Calculated properties

Q: What does TASK on r2SCAN geometries give for In2O3 (Ia-3) with Ce on 6.25% of the In sites (1.9×10²¹ cm⁻³) (periodic array of neutral dopants, site beside 6 O, at the undoped r2SCAN lattice, site symmetry 2, no spin-orbit coupling) (remark: not checked against measurements; another form is close in energy, and other methods may prefer it; dopant states pin the Fermi level, so the carrier count is an estimate)?
A: The mean energy of the minority-spin Ce f level in the conduction band (above the valence band edge) is 5.37 eV, the bottom of the minority-spin Ce f level in the conduction band (above the valence band edge) is 5.14 eV, the top of the minority-spin Ce f level in the conduction band (above the valence band edge) is 5.66 eV, the filling of the minority-spin Ce f level in the conduction band is 0.0 % and the share on Ce of the minority-spin Ce f level in the conduction band is 92 %.

Task: estimate the PBE0-D3(BJ) on r2SCAN+rVV10 geometries result for one Kr atom in amorphous Ga2O3 (at one cell's bottleneck, in a ring of 5 Ga and 5 O atoms, centred 1.58 Å from the nearest atom of the undisturbed glass, closest contact Kr to Ga 2.58 Å) (remark: not checked against measurements; a learned potential made the glass; bonds of the glass change; a lower path may be missing).
Answer: permeation activation energy EP (maximum along the most favorable pathway through the glass, measured from the free gas) 4.74 eV and Ea for diffusion (highest transition state on the easiest route through the glass vs. the most stable site) 3.09 eV

Task: estimate the r2SCAN+rVV10 result for the band of the bend of OH bonded to Si (mixed with the Si-O stretch of OH bonded to Si; motion of the slab's own bonds; the lower in wavenumber of 2 such; one mode per cell) at the reacting site before the step O-SiMe3* + MoO2Cl2 → O-MoO2Cl* + SiMe3Cl (earlier: SiMe3(NMe2) binds at O-H and loses NMe2 as HNMe2) on (101) surface of α-cristobalite SiO₂ with 4.9 Q³ silanols/nm² (computational cell 1.6 nm² in area) (remark: not checked against measurements).
Answer: infrared intensity I⊥ (per cell, field perpendicular to the surface plane) 0.4 km/mol

Task: estimate the DFT-PBEsol result for W on 1L 1T-PtS₂ (one adsorbed atom) (remark: the same calculation in r2SCAN+rVV10 missed its lab check on barriers; the adatom is metastable, as it's lower once it enters or rearranges the surface; it may sink or react before it hops; assumes that the spin changes freely along the path).
Answer: hopping barrier along the easiest diffusion direction 1.276 eV

Q: What does r2SCAN on HSE06 geometries give for the Oᵢ–Hf_Si center in beta-Si₃N₄ (charge -1, spin 1/2, about C1 symmetry, nucleus: N with 3 Si at 1.71 to 1.72 Å, 4.31 Å from the atom with the most spin) (remark: this charge is never the stable one)?
A: The quadrupolar coupling constant CQ for nitrogen-14 is -2.28 MHz and the net unpaired spin inside the atomic Voronoi polyhedron is 0.018 electrons.

Q: What does rev-vdW-DF2 give for IrH(CO)₄* → Ir(CO)₄* + H* on Ir(111) already carrying 7.8 × 10¹⁴ O adatoms/cm² (slab area 1.03 × 10⁻¹⁴ cm² per cell) (remark: this method missed its lab check on clean surfaces' barriers; the layer rearranges into a higher form than its reference, and a lower one may exist)?
A: The transition-state energy relative to the gas-phase reactant is -1.08 eV.

Q: What does optB88-vdW//rev-vdW-DF2 give for H₂* → 2 H* on hfac-precovered Ru(0001) (1.9 hfac nm⁻²) (1.59 nm² cell, hfac: hexafluoroacetylacetonate) (remark: not checked against measurements)?
A: The reaction energy at infinite separation of the adsorbed species is -0.69 eV.

Q: What does ωB97M-V/SMD//B3LYP-D4 give for the aqueous cleavage of the In-P bond of In(OH)2(H2O)-PH2 (a cluster model of InP) by acid hydrolysis with H3O⁺ (2 further explicit waters, etchant at 1 mol/L, hydrolysis) (remark: this method missed its lab check; includes the metal's uptake of water; the metal may hold too few waters)?
A: The electronic energy ΔE of the prereaction complex referenced to the free reactants is -108.9 kJ/mol, the electronic energy of the first transition state relative to the separated reactants (3 H transfers) is -5.0 kJ/mol, the electronic energy of the intermediate relative to the separated reactants (with the bond whole and no new group other than water on the metal) is -72.1 kJ/mol, the second-step (In–P bond scission) transition-state electronic energy relative to the reactants at infinite separation is -56.7 kJ/mol and the ΔEel(separated reactants → product complex) is -66.7 kJ/mol.

Q: What does r2SCAN+rVV10 give for Ge(100)-(2×1), with one H on each dimer atom, after replacing 1.6 H per nm² by F (1.28 nm² cell) (remark: this method missed its lab check on level shifts)?
A: The surface-modification-induced change in vacuum level relative to the electrostatic potential at the slab center is 0.59 eV.

Task: estimate the r2SCAN with a full core hole result for an O atom (neighbours Ga at 1.85 Å (which has 5 O), In at 2.08 Å (6 O), In at 2.15 Å (6 O)) in amorphous oxide with a metal composition of In:Ga:Zn = 3:2:1 (no defects, quench #7, broadening = 1 eV, energy calibrated to expt. ZnO peak) (remark: such values missed their lab check; a learned potential made the glass).
Answer: oxygen K-edge XAS onset (0.25 Mb cross-section threshold) 531.29 eV, O K-edge absorption centroid position in the 528–548 eV window 538.68 eV, O K-edge XAS peak position (1st of 3 peaks) 533.8 eV, O K-edge absorption peak energy (2nd of 3 peaks) 539.2 eV and energy position of peak 3 of 3 in the O K-edge absorption spectrum 546.9 eV

Task: estimate the DFT-r2SCAN result for an O atom (bonded to 1 Ga and 3 Zn; 3.66 Å from the defect) at an O vacancy holding one H (charge +1; as H on metal; the missing O was bonded to 2 Ga and 1 Zn; nearest metals Ga at 1.7 Å, Zn at 2.0 Å, Ga at 2.9 Å, Zn at 3.1 Å and Ga at 3.4 Å) in amorphous gallium-zinc oxide (1:5 Ga:Zn) (remark: not checked against measurements; a learned potential made the glass; without the cell's charged background, about 0.2 eV higher per unit of positive charge; with the core hole its sign may differ).
Answer: O 1s binding energy shift in the initial-state approximation, relative to the O mean in the pristine film 0.14 eV and O 1s BE shift (initial state only, same atom, defective minus pristine) 0.05 eV

Task: estimate the DFT-HSE06 result for a Ga vacancy near the interface of Si3N4 on the polar faces of Al0.25Ga0.75N (0.7 Å into the Al0.25Ga0.75N from interface 1, the metal face, (0001), of Al0.25Ga0.75N against Si3N4, at a site bonded to 4 N) (remark: one site in one model; a metastable level; includes a wider rearrangement of the stack; this method missed its lab check).
Answer: vertical trap level above EV of Al₀.₂₅Ga₀.₇₅N, charge state +2 → +1 1.53 eV, ionic relaxation energy in charge state +1 after a vertical transition from charge state +2 0.80 eV, vertical trap level above EV of Al₀.₂₅Ga₀.₇₅N, charge state +1 → +2 0.25 eV, ionic relaxation energy in charge state +2 after a vertical transition from charge state +1 0.48 eV and 1D configuration coordinate offset ΔQ, charge states +2/+1 1.9 amu^½ Å

Task: estimate the HISS result for a Si dangling bond back-bonded to three C atoms near the interface of SiO₂ on the polar faces of 4H-SiC (model 3) (0.6 Å into the 4H-SiC from interface 1, the Si face, (0001), of 4H-SiC against SiO2, total charge 0, reaction: Si• + NH3 → Si-NH2 + H) (remark: one path at one site in one model; the dangling bond's spin starts on another atom; the bonds that change differ from those named; the released atom ends up bonded, not free; not checked against measurements).
Answer: Ea (forward) 0.81 eV, activation energy for the reverse reaction, Ea,r 2.04 eV and ΔE_rxn -1.23 eV

Q: What does PBEsol on r2SCAN+rVV10 geometries give for a shorted capacitor of wurtzite Al0.67Sc0.33N (0001) between Al(111) electrodes (8 cation planes thick, ordered alloy with zigzag chains of the rarer cation, fcc Al strained to fit the film, abrupt single-domain model, polarized from bottom to top, with one N vacancy in the layer of cation plane 2 from the bottom, one per 55 Å², neutral cell) (remark: not checked against measurements; an electrode reconstructed)?
A: The uncorrected E_vac relative to N₂ at 0 K is 3.97 eV.

Task: estimate the RPBE on rescaled r2SCAN geometries result for a freestanding 0.66-nm-thick (112)-oriented thin film of NbP in I4₁md (asymmetric slab of 6 atomic layers, ordered Cl adlayer of 3.4 atoms/nm² on the Nb-terminated top surface, T = 300 K, transport along [111̄]) (remark: not checked against measurements; functionals differ widely on its moments).
Answer: Sharvin conductance per width GSh/W at a Fermi-level offset of -0.2 eV 1.84 G₀/nm, Sharvin conductance per width GSh/W at a Fermi-level offset of -0.1 eV 1.84 G₀/nm, Sharvin conductance per width GSh/W at a Fermi-level offset of +0.1 eV 2.14 G₀/nm and Sharvin conductance per width GSh/W at a Fermi-level offset of +0.2 eV 1.99 G₀/nm

Task: estimate the LAK on r2SCAN geometries result for an O atom (bonded to 1 In and 2 Ga; 3.71 Å from the defect) at interstitial H (charge +1; as a hydroxyl; nearest metals Ga at 2.4 Å, In at 2.6 Å, Ga at 2.7 Å, In at 2.7 Å and Ga at 2.8 Å) in amorphous In-Ga oxide (In:Ga = 2:1) (remark: such values missed their lab check; a learned potential made the glass).
Answer: ¹⁷O quadrupolar coupling constant C_Q 5.22 MHz